Relaxed structures from a DFT study of the reaction Ru(EtCp)2* + O* → Ru(EtCp)* + cyclo[C(CH2CH3)(O)CHCHCHCH]* on Ru(10-15) precovered with 5.9 O per nm²

They can include metastable forms and reference structures, such as a clean host or a free molecule. Learned potentials proposed many of the starting structures, and made any amorphous part.

A slab (O10Ru100), relaxed in rev-vdW-DF2 with the first 50 atoms held:
110
Lattice="14.2115 0 0 -6.4626 11.9131 0 0 0 25" pbc="T T F"
Ru 7.378 0.919 6
Ru 6.086 3.301 6
Ru 4.793 5.684 6
Ru 3.501 8.067 6
Ru 2.208 10.449 6
Ru 0.273 0.148 6.134
Ru -1.02 2.53 6.134
Ru -2.312 4.913 6.134
Ru -3.605 7.296 6.134
Ru -4.897 9.678 6.134
Ru 4.793 1.058 6.803
Ru 3.501 3.441 6.803
Ru 2.208 5.824 6.803
Ru 0.916 8.206 6.803
Ru -0.377 10.589 6.803
Ru 11.899 0.287 6.937
Ru 10.607 2.67 6.937
Ru 9.314 5.053 6.937
Ru 8.022 7.435 6.937
Ru 6.729 9.818 6.937
Ru 2.208 1.198 7.607
Ru 0.916 3.581 7.607
Ru -0.377 5.963 7.607
Ru -1.669 8.346 7.607
Ru -2.962 10.729 7.607
Ru 9.314 0.427 7.741
Ru 8.022 2.81 7.741
Ru 6.729 5.192 7.741
Ru 5.437 7.575 7.741
Ru 4.144 9.957 7.741
Ru -0.377 1.338 8.411
Ru -1.669 3.72 8.411
Ru -2.962 6.103 8.411
Ru -4.254 8.485 8.411
Ru -5.547 10.868 8.411
Ru 6.729 0.567 8.544
Ru 5.437 2.949 8.544
Ru 4.144 5.332 8.544
Ru 2.852 7.714 8.544
Ru 1.559 10.097 8.544
Ru 11.25 1.477 9.214
Ru 9.957 3.86 9.214
Ru 8.665 6.242 9.214
Ru 7.372 8.625 9.214
Ru 6.08 11.008 9.214
Ru 4.144 0.706 9.348
Ru 2.852 3.089 9.348
Ru 1.559 5.471 9.348
Ru 0.267 7.854 9.348
Ru -1.026 10.237 9.348
Ru 8.666 1.615 10.009
Ru 7.372 3.99 10.001
Ru 6.081 6.375 10.004
Ru 4.787 8.77 10.024
Ru 3.491 11.15 10.016
Ru 1.581 0.844 10.138
Ru 0.287 3.235 10.131
Ru -1.011 5.621 10.136
Ru -2.307 7.989 10.117
Ru -3.604 10.389 10.123
Ru 6.077 1.775 10.763
Ru 4.792 4.12 10.785
Ru 3.478 6.505 10.805
Ru 2.201 8.921 10.781
Ru 0.928 11.305 10.779
Ru 13.139 0.966 10.948
Ru 11.868 3.333 10.945
Ru 10.582 5.764 10.949
Ru 9.252 8.099 10.987
Ru 7.986 10.484 10.957
Ru 2.179 4.272 11.61
Ru 0.894 6.639 11.604
Ru -0.416 9.024 11.64
Ru -1.696 11.411 11.648
Ru 3.471 1.893 11.661
Ru 9.303 3.546 11.727
Ru 8.029 5.854 11.688
Ru 10.605 1.164 11.831
Ru 6.702 8.22 11.793
Ru 5.447 10.657 11.846
Ru -1.597 6.86 12.343
Ru -2.951 9.19 12.288
Ru -4.153 11.592 12.347
Ru 0.979 2.07 12.357
Ru -0.319 4.457 12.356
Ru 6.688 3.605 12.466
Ru 5.394 6.075 12.467
Ru 7.974 1.259 12.55
Ru 4.183 8.452 12.588
Ru 2.842 10.736 12.668
Ru 11.277 4.555 13.141
Ru 5.503 1.435 13.203
Ru 12.604 2.202 13.169
Ru 0.284 10.921 13.218
Ru 7.419 11.75 13.154
Ru 4.224 3.761 13.296
Ru 9.934 6.968 13.274
Ru 1.498 8.622 13.301
Ru 8.687 9.268 13.281
Ru 2.804 6.177 13.372
O 9.586 0.679 13.524
O 5.776 7.678 13.564
O 4.523 10.18 13.583
O -1.266 3.962 14.042
O -2.605 6.355 13.987
O -5.11 11.003 13.989
O 0.068 1.564 14.056
O 8.389 7.598 14.11
O 3.357 4.747 14.574
O 1.79 7.339 14.571
